Calculated properties

r2SCAN run on Zn2Ge3 in C2/m, no. 12, in the Mg2Ge3 lattice finished: DOS within ~0.2 eV of EF = 0.464 states/eV per atom
PBEsol+SOC run on LaV2 in P6/mmm (remark: not the ground state; doubtful) finished: DOS within ~0.2 eV of EF = 1.602 states/eV per atom
GAM run on Ge2SnTe4 in C2/m, no. 12 finished: DOS within ~0.2 eV of EF = 0.314 states/eV per atom
MS2 run on Mn2Ga3 in P-3m1 finished: DOS within ~0.2 eV of EF = 0.721 states/eV per atom, spin polarization around the Fermi energy = 20.27 %, maximum site-projected spin moment = 1.901 Bohr magnetons
rev-vdW-DF2 run on TiSnPtTe6 in Cm, no. 8, (010) in-plane biaxial strain of -1.2% finished: DOS within ~0.2 eV of EF = 0.389 states/eV per atom, strain energy = 1.201 meV/atom, mean in-plane stress (negative in compression) = -0.691 GPa
PBEsol run on TiPdAu6 in C2/m, no. 12, +2% [100] uniaxial strain finished: DOS within ~0.2 eV of EF = 0.619 states/eV per atom, strain energy = 1.753 meV/atom, uniaxial stress (+ tensile, − compressive) = 1.626 GPa
rev-vdW-DF2 run on CS2 in P63/mmc, no. 194 finished: DOS within ~0.2 eV of EF = 0.609 states/eV per atom, energy relative to the Pa-3 phase = 1344 meV/atom
HSE06 run on V2MoGe2 in P4/mbm, no. 127, (110) in-plane biaxial strain of -1% finished: DOS within ~0.2 eV of EF = 0.525 states/eV per atom, strain energy = 3.166 meV/atom, mean in-plane stress (negative in compression) = -3.696 GPa
PBEsol+SOC run on W2FeB2 in P4/mbm, no. 127, +1.5% [001] uniaxial strain, lateral dimensions fixed finished: DOS within ~0.2 eV of EF = 0.516 states/eV per atom, maximum site-projected spin moment = 1.527 Bohr magnetons, largest absolute orbital contribution to an atom's magnetic moment = 0.107 Bohr magnetons
r²SCAN+SOC run on HfTa2Ge2 in P4/mbm, -1% uniaxial strain along [110] finished: DOS within ~0.2 eV of EF = 0.220 states/eV per atom
HSE06 run on WTe3 in Cmcm, no. 63, in the NbTe3 lattice finished: DOS within ~0.2 eV of EF = 0.373 states/eV per atom
LDA run on Au2Al in P63/mmc, no. 194 finished: DOS within ~0.2 eV of EF = 0.238 states/eV per atom